{"compound": "tetragonal (P42/nmc) ZrO2 with La on 6.25% of the cation sites, Ge on 3.12% of the cation sites and compensating vacancies on 1.56% of the O sites", "system": "stress-free, one quasi-random Zr29La2GeO63 cell", "method": "HSE06", "remark": "the same calculation in r2SCAN+rVV10 missed its lab check; the tetragonal cell is distorted, and is tetragonal only on average", "mean strain-clamped static permittivity, electronic plus ionic": 37.1, "smallest eigenvalue of the static ε_r tensor at zero strain change": 23.0, "intermediate principal static dielectric constant (strain-clamped)": 40.1, "highest principal static k value at fixed strain": 48.3}
{"compound": "Sr₄Ti₃O₁₀ in the Ruddlesden-Popper structure with lanthanum on strontium sites and aluminum on titanium sites (1 La and 1 Al in 2 formula units)", "system": "lowest arrangement found, stress-free, space group C2, the ideal Ruddlesden-Popper cell's axes a ≤ b", "method": "PBEsol on r2SCAN+rVV10 geometries", "remark": "not checked against measurements", "average BEC of O along a [e]": -2.97, "average Born effective charge of O along the b axis [e]": -2.92, "average dynamical effective charge of oxygen in the c direction [e]": -2.77}
{"compound": "layered hexagonal (held flat) AlN", "system": "stress-free", "method": "r2SCAN+rVV10", "effective coordination number of Al": 4.7, "average bond length of Al [Å]": 1.945, "effective coordination number of N": 4.7, "average bond length of N [Å]": 1.945}
{"compound": "the gas-phase dissociation SiFI⁻ → SiF + I⁻", "method": "ωB97M-V//ωB97X-D3(BJ)", "remark": "not checked against measurements", "energy change on dissociation at 0 K [eV]": 1.23}
{"compound": "loss of one H atom from adsorbed NHN to the Mo(110) surface, leaving N₂* and H*", "method": "harmonic transition-state theory on RPBE//rev-vdW-DF2", "lg(k_fwd/s⁻¹) at 200 °C": 2.4, "lg(k_fwd/s⁻¹) at 300 °C": 4.3, "lg(k_fwd/s⁻¹) at 400 °C": 5.7, "log10 k_b (s⁻¹ per site, unit coverages) at 300 °C": -0.2}
{"compound": "isolated K⁰–Cd⁰ atom pair", "system": "lowest electronic state found, relative to the separate atoms", "method": "scalar-relativistic ωB97M-V", "remark": "not checked against measurements", "V(r = 0.6 Å) [eV]": 954.3, "V(r = 0.7 Å) [eV]": 559.0, "V(r = 0.8 Å) [eV]": 335.0, "V(r = 0.9 Å) [eV]": 210.4, "V(r = 1 Å) [eV]": 138.0, "V(r = 1.1 Å) [eV]": 93.24}
{"compound": "zinc-blende SiGe", "system": "phosphorus atom occupying a silicon lattice site, an ordered alloy, charge +1, atom: Si with 4 Ge at 2.40 to 2.41 Å, 3.9 Å from the defect", "method": "PBEsol ΔSCF on r2SCAN geometries", "remark": "such values missed their lab check; metastable, as the same atoms form a lower defect; one k-point can split like atoms by about 0.3 eV; the frozen core may make Si's shifts 10 to 20% too large", "Si 2p core-level shift relative to the perfect crystal [eV]": 0.27}
{"compound": "Ni(tmeda)Cl2 adsorbed on Al/Ni-terminated NiAl(110) precovered with 12.2 Al per nm²", "system": "1.64 nm² cell, tmeda: tetramethylethylenediamine", "method": "rev-vdW-DF2", "remark": "an adsorbed state may be short-lived; it may split as it lands", "shortest Cl-Al distance (adsorbate Cl, surface Al) [Å]": 2.29, "d_max(Ni-N) within the adsorbate [Å]": 2.13, "length of the C–N bond in the adsorbed state [Å]": 1.48, "d(C–C) in the adsorbate [Å]": 1.51, "d_max(Ni-Cl) within the adsorbate [Å]": 2.37}
{"compound": "aqueous equilibrium [CrO3Cl]⁻ + Cl⁻ + H⁺ ⇌ [CrO2Cl2(OH)]⁻", "method": "ωB97M-V/C-PCM//B3LYP-D4 with no outer waters and a literature proton hydration energy", "remark": "not checked against measurements, and ωB97M-V/SMD's mean absolute error on binding constants is 8.1 log units", "logarithmic equilibrium constant log K at 25 °C": -12.6}
{"compound": "isolated Ar⁰–Cs⁰ atom pair", "system": "lowest electronic state found, spin-unrestricted", "method": "scalar-relativistic r2SCAN", "⟨S^2⟩ at 0.6 Å separation": 0.76, "⟨S^2⟩ at 0.7 Å separation": 0.75, "⟨S^2⟩ at 0.8 Å separation": 0.76, "⟨S^2⟩ at 0.9 Å separation": 0.75, "⟨S^2⟩ at 1 Å separation": 0.75, "⟨S^2⟩ at 1.1 Å separation": 3.76}
{"compound": "wurtzite AlN with Mg on 16.7% of the cation sites and Hf on 16.7% of the cation sites", "system": "(0001) film at 0% biaxial strain, one quasi-random Al32Mg8Hf8N48 cell, single domain", "method": "LDA", "remark": "not checked against measurements", "stress-form piezoelectric constant (e33) [C/m2]": 2.58, "stress-form piezoelectric constant (e31) [C/m2]": -0.73, "stress-form piezoelectric constant (e15) [C/m2]": -0.32, "e31,f [C/m2]": -2.26}
{"compound": "loss of one H atom from adsorbed CNH₂ to the Ru(0001) surface, leaving CNH* and H*", "method": "RPBE//rev-vdW-DF2", "E_TS − E_IS, with the adsorbed reactant as initial state [eV]": 1.20}
{"compound": "the gas-phase dissociative electron attachment e⁻ + GaCpMe2 → GaMe2 + Cp⁻", "method": "PBE0-D3(BJ)//ωB97X-D3(BJ)", "remark": "not checked against measurements", "0 K thermochemical limit for the reaction [eV]": 1.16}
{"compound": "β-Si₃N₄(0001) with 6.0 × 10¹⁴ cm⁻² OH and 6.0 × 10¹⁴ cm⁻² NH", "system": "reaction O-H* + HfCp(OMe)3 → O-Hf(C5H5)(OMe)2* + MeOH (HfCp(OMe)3 = (cyclopentadienyl)trimethoxohafnium), 1.50 nm² cell, gas at 10 Pa", "method": "transition-state theory on rev-vdW-DF2//r2SCAN+rVV10", "remark": "this method missed its lab check on sticking probabilities; the slab has a lower form", "activation energy of the reaction from the adsorbed state, from the local Arrhenius slope at 250 °C [eV]": 0.25, "log k (base 10, k in s⁻¹) for the surface reaction from the adsorbed state at 250 °C": 10.6, "decadic logarithm of the reverse reaction rate constant, k in s⁻¹, at 250 °C": 7.7, "log10 of the probability of reaction per gas-surface collision at 250 °C": -2.0}
{"compound": "antipolar Pbca phase of Hf₀.₅Zr₀.₅O₂ with Sc substituted on 12.5% of the cation sites and 3.12% of the O sites vacant for charge compensation", "system": "stress-free, one quasi-random Hf14Zr14Sc4O62 cell", "method": "r2SCAN+rVV10", "effective coordination number of O": 3.4, "average bond length of O [Å]": 2.133}
{"compound": "amorphous In-Ga-Zn-O (In:Ga:Zn = 3:1:1)", "system": "In atom (bonded to 6 O; 3.55 Å from the defect) at interstitial H (charge -1; as H on metal; nearest metals In at 1.7 Å, In at 2.1 Å, In at 3.1 Å, In at 3.5 Å and Ga at 4.0 Å)", "method": "HSE06 on r2SCAN geometries", "remark": "such values missed their lab check, which had only other elements; a learned potential made the glass; usually not the lowest form at this charge; includes a lasting rearrangement of the glass; the sign means little, as η is near 1", "quadrupole coupling constant C_Q of ¹¹⁵In [MHz]": -183}